disordered RuO2 layer on Ru(0001), with 3.8 OH per nm² (a model of ruthenium's native oxide), reaction Hf(NMe2)4 → C8H23HfN4* + H* (by C-H scission; Hf(NMe2)4 = tetrakis(dimethylamido)hafnium) at a full inhibitor layer of butanethiol (bound by BuSH + OH* → C4H9S* + H2O; 3.8 per nm²), 1.57 nm² cell; rev-vdW-DF2//r2SCAN+rVV10 (remark: not checked against measurements; its electronic state is in doubt; one patch of a glass that a learned potential made); reaction energy (from the separated reactants to the adsorbed products) 0.36 eV
bare TiC(100), reaction Hf(NMe2)4 → C8H23HfN4* + H* (by C-H scission; Hf(NMe2)4 = tetrakis(dimethylamido)hafnium) at a full inhibitor layer of butanethiol (bound by BuSH → C4H9S* + H*; 2.5 per nm²), 1.21 nm² cell; optB88-vdW//r2SCAN+rVV10 (remark: not checked against measurements); reaction energy (from the separated reactants to the adsorbed products) -0.22 eV
amorphous HfO2 with 6.7 OH per nm², reaction MoCl5 → MoCl4* + Cl* at a full inhibitor layer of acetylacetone (enol) (bound by Hacac + OH* → C5H7O2* + H2O; 3.3 per nm²), 1.19 nm² cell; optB88-vdW//r2SCAN+rVV10 (remark: not checked against measurements; in the adsorbed product the ligand only bridges to the surface; one patch of a glass that a learned potential made); reaction energy (from the separated reactants to the adsorbed products) 0.38 eV
pristine TiN(100), reaction RuO4 → RuO3* + O* at a full inhibitor layer of iodoethane (bound by EtI → C2H5* + I*; 1.7 per nm²), less one molecule per cell,, 1.78 nm² cell; rev-vdW-DF2//r2SCAN+rVV10 (remark: not checked against measurements; its electronic state is in doubt; other bonds change too); reaction energy (from the separated reactants to the adsorbed products) -6.76 eV
bare W(110), reaction [C6H6N]* + TaCl5 → Cl* + [C6H6N]TaCl4* at a full inhibitor layer of aniline (bound by aniline → C6H6N* + ½ H2; 2.7 per nm²), 1.48 nm² cell; optB88-vdW//r2SCAN+rVV10 (remark: not checked against measurements); reaction energy (from the separated reactants to the adsorbed products) -1.18 eV
pristine Ru(0001), reaction Ru(tmm)(CO)3 → Ru(tmm)(CO)2* + CO* (Ru(tmm)(CO)3 = tricarbonyl(trimethylenemethane)ruthenium) at a full inhibitor layer of butyltrihydroxysilane (bound by Si(nBu)(OH)3 → SiC4H11O3* + ½ H2; 5.1 per nm²), less one molecule per cell,, 1.57 nm² cell; r2SCAN+rVV10 (remark: not checked against measurements; the reference layer relaxed to a lower form); reaction energy (from the separated reactants to the adsorbed products) -0.10 eV
wurtzite CoO(0001) with 5.7 bridging OH per nm² (a model of native cobalt oxide), reaction [C2H5O]* + Hf(NMe2)4 → NMe2* + [C2H5O]Hf(NMe2)3 (Hf(NMe2)4 = tetrakis(dimethylamido)hafnium) at a full inhibitor layer of ethanol (bound by EtOH + OH* → C2H5O* + H2O; 5.7 per nm²), 1.40 nm² cell; HSE06-D3(BJ)//r2SCAN+rVV10 (remark: not checked against measurements; other bonds change too); reaction energy (from the separated reactants to the adsorbed products) -0.24 eV; reaction energy (from the separated reactants to the separated products) 0.38 eV
Si0.5Ge0.5(100)-(2×1), with one H on each dimer atom, reaction Ge-H* + GeCl4 → Ge-GeCl3* + HCl, 1.22 nm² cell; r2SCAN+rVV10 (remark: not checked against measurements; one random arrangement of the alloy); reaction energy (from the separated reactants to the separated products) -0.42 eV